Compound	Symmetry	Method	Result	experimental value
Ba2TeO4	Fmm2, #42	DFT (r2SCAN)	electron mass in the lightest direction 0.38 mₑ; electron mass in the heaviest direction 0.72 mₑ; density-of-states mass of the electrons 0.55 mₑ; electrons' distance to the next band at their edge 1.22 eV; electrons' least distance to the next band, among the states near their edge 1.11 eV; hole mass in the lightest direction 2.18 mₑ	-
LaBiMn2O6	R3	a calculation of effective masses (r2SCAN on PBE0's structure, without spin-orbit coupling)	electron mass in the lightest direction 0.92 mₑ; electron mass in the heaviest direction 1.12 mₑ; density-of-states mass of the electrons 1.53 mₑ; electrons' distance to the next band at their edge 1.57 eV; electrons' least distance to the next band, among the states near their edge 1.33 eV; mean hole mass 0.79 mₑ	-
CaHI	P4/nmm, #129	r2SCAN+rVV10	electron mass in the lightest direction 0.45 mₑ; electron mass in the heaviest direction 0.58 mₑ; density-of-states mass of the electrons 0.84 mₑ; electrons' distance to the next band at their edge 0.00 eV; electrons' least distance to the next band, among the states near their edge 0.00 eV; hole mass in the lightest direction 0.32 mₑ	-
Ca2CdP2	Cmc21	DFT (r2SCAN)	electron mass in the lightest direction 0.20 mₑ; electron mass in the heaviest direction 1.37 mₑ; density-of-states mass of the electrons 0.76 mₑ; electrons' distance to the next band at their edge 1.03 eV; electrons' least distance to the next band, among the states near their edge 0.00 eV; distance from the electrons' edge to the other spin's 0.00 eV	-
Pb4MnSe5	R-3m, #166	r2SCAN+rVV10	electron mass in the lightest direction 0.18 mₑ; electron mass in the heaviest direction 0.36 mₑ; density-of-states mass of the electrons 0.80 mₑ; electrons' distance to the next band at their edge 0.22 eV; electrons' least distance to the next band, among the states near their edge 0.09 eV; hole mass in the lightest direction 0.16 mₑ	-
InCl	Cmcm, #63	DFT (r2SCAN)	electron mass in the lightest direction 0.19 mₑ; electron mass in the heaviest direction 0.39 mₑ; density-of-states mass of the electrons 0.50 mₑ; electrons' distance to the next band at their edge 1.47 eV; electrons' least distance to the next band, among the states near their edge 1.21 eV; hole mass in the lightest direction 0.19 mₑ	-
BaCd2As2	P-3m1, #164	DFT (r2SCAN)	electron mass in the lightest direction 0.10 mₑ; electron mass in the heaviest direction 0.59 mₑ; density-of-states mass of the electrons 0.22 mₑ; electrons' distance to the next band at their edge 0.03 eV; electrons' least distance to the next band, among the states near their edge 0.01 eV; hole mass in the lightest direction 0.10 mₑ	-
PbGaCl3	R3c, #161	DFT (r2SCAN)	electron mass in the lightest direction 0.49 mₑ; electron mass in the heaviest direction 1.58 mₑ; density-of-states mass of the electrons 2.16 mₑ; electrons' distance to the next band at their edge 0.26 eV; electrons' least distance to the next band, among the states near their edge 0.00 eV; hole mass in the lightest direction 2.98 mₑ	-
Cd3AsSeCl	Cm, #8	DFT (r2SCAN)	electron mass in the lightest direction 0.09 mₑ; electron mass in the heaviest direction 0.15 mₑ; density-of-states mass of the electrons 0.11 mₑ; electrons' distance to the next band at their edge 2.76 eV; electrons' least distance to the next band, among the states near their edge 2.63 eV; distance from the electrons' edge to the other spin's 0.00 eV	-
Ag2Cd5In4Se12	P21	r2SCAN+rVV10	electron mass in the lightest direction 0.13 mₑ; electron mass in the heaviest direction 0.16 mₑ; density-of-states mass of the electrons 0.14 mₑ; electrons' distance to the next band at their edge 1.09 eV; electrons' least distance to the next band, among the states near their edge 0.95 eV; distance from the electrons' edge to the other spin's 0.00 eV	-
Bi2Mg2Te5	P-3m1, #164	r2SCAN+rVV10	electron mass in the lightest direction 0.22 mₑ; electron mass in the heaviest direction 0.41 mₑ; density-of-states mass of the electrons 0.68 mₑ; electrons' distance to the next band at their edge 0.70 eV; electrons' least distance to the next band, among the states near their edge 0.46 eV; hole mass in the lightest direction 0.49 mₑ	-
Hg3Br2	C2/m, #12	r2SCAN+rVV10	electron mass in the lightest direction 0.18 mₑ; electron mass in the heaviest direction 4.91 mₑ; density-of-states mass of the electrons 1.95 mₑ; electrons' distance to the next band at their edge 1.25 eV; electrons' least distance to the next band, among the states near their edge 0.74 eV; hole mass in the lightest direction 0.98 mₑ	-
BiInS3	R3m, #160	DFT (r2SCAN)	electron mass in the lightest direction 0.32 mₑ; electron mass in the heaviest direction 0.99 mₑ; density-of-states mass of the electrons 0.43 mₑ; electrons' distance to the next band at their edge 0.83 eV; electrons' least distance to the next band, among the states near their edge 0.72 eV; hole mass in the lightest direction 0.98 mₑ	-
SnSe	Pnma, #62	a calculation of effective masses (r2SCAN on HSE06+D3's structure, without spin-orbit coupling)	electron mass in the lightest direction 0.06 mₑ; electron mass in the heaviest direction 1.57 mₑ; density-of-states mass of the electrons 0.50 mₑ; electrons' distance to the next band at their edge 2.67 eV; electrons' least distance to the next band, among the states near their edge 0.85 eV; mean hole mass 0.16 mₑ	hole mass = 0.15 m_e (orthorhombic, distorted NaCl)
NaLiBa2Sb2	Pmma, #51	r2SCAN+rVV10	electron mass in the lightest direction 0.29 mₑ; electron mass in the heaviest direction 0.57 mₑ; density-of-states mass of the electrons 0.76 mₑ; electrons' distance to the next band at their edge 0.34 eV; electrons' least distance to the next band, among the states near their edge 0.03 eV; hole mass in the lightest direction 0.14 mₑ	-
NaBiO2	C2/c	DFT-PBE	electron mass in the lightest direction 0.306 mₑ; electron mass in the heaviest direction 1.093 mₑ; density-of-states mass of the electrons 0.504 mₑ; electrons' distance to the next band at their edge 1.37 eV; hole mass in the lightest direction 0.435 mₑ; hole mass in the heaviest direction 2.721 mₑ	-
ZnB2Se4	I-4, #82	r2SCAN+rVV10	electron mass in the lightest direction 0.27 mₑ; electron mass in the heaviest direction 0.39 mₑ; density-of-states mass of the electrons 0.46 mₑ; electrons' distance to the next band at their edge 0.48 eV; electrons' least distance to the next band, among the states near their edge 0.10 eV; hole mass in the lightest direction 0.80 mₑ	-
InBr	I4_1/amd, #141	a calculation of effective masses (r2SCAN on HSE06+D3's structure, without spin-orbit coupling)	electron mass in the lightest direction 0.25 mₑ; electron mass in the heaviest direction 0.35 mₑ; density-of-states mass of the electrons 0.69 mₑ; electrons' distance to the next band at their edge 1.34 eV; electrons' least distance to the next band, among the states near their edge 1.07 eV; mean hole mass 0.37 mₑ	-
KMg2Zn2P3	R-3m, #166	DFT-PBEsol	electron mass in the lightest direction 0.42 mₑ; electron mass in the heaviest direction 0.44 mₑ; density-of-states mass of the electrons 0.85 mₑ; electrons' distance to the next band at their edge 0.70 eV; electrons' least distance to the next band, among the states near their edge 0.65 eV; hole mass in the lightest direction 0.33 mₑ	-
Na2BiSbS4	Ccc2, #37	DFT (r2SCAN)	electron mass in the lightest direction 0.34 mₑ; electron mass in the heaviest direction 2.80 mₑ; density-of-states mass of the electrons 0.82 mₑ; electrons' distance to the next band at their edge 0.29 eV; electrons' least distance to the next band, among the states near their edge 0.11 eV; hole mass in the lightest direction 0.36 mₑ	-
Cs2Sn2O3	R-3m, #166	DFT (r2SCAN)	electron mass in the lightest direction 0.39 mₑ; electron mass in the heaviest direction 0.63 mₑ; density-of-states mass of the electrons 0.73 mₑ; electrons' distance to the next band at their edge 0.00 eV; electrons' least distance to the next band, among the states near their edge 0.00 eV; hole mass in the lightest direction 0.29 mₑ	-
Pb2HgBr6	P-1, #2	DFT (r2SCAN)	electron mass in the lightest direction 0.72 mₑ; electron mass in the heaviest direction 3.26 mₑ; density-of-states mass of the electrons 1.66 mₑ; electrons' distance to the next band at their edge 1.12 eV; electrons' least distance to the next band, among the states near their edge 0.96 eV; hole mass in the lightest direction 1.60 mₑ	-
NaPbAs	P63mc	DFT (r2SCAN)	electron mass in the lightest direction 0.22 mₑ; electron mass in the heaviest direction 0.32 mₑ; density-of-states mass of the electrons 0.83 mₑ; electrons' distance to the next band at their edge 1.32 eV; electrons' least distance to the next band, among the states near their edge 0.91 eV; hole mass in the lightest direction 0.17 mₑ	-
Li2BaP2	I4/mmm	r2SCAN+rVV10	electron mass in the lightest direction 0.29 mₑ; electron mass in the heaviest direction 19.82 mₑ; density-of-states mass of the electrons 1.01 mₑ; electrons' distance to the next band at their edge 2.30 eV; electrons' least distance to the next band, among the states near their edge 0.61 eV; distance from the electrons' edge to the other spin's 0.00 eV	-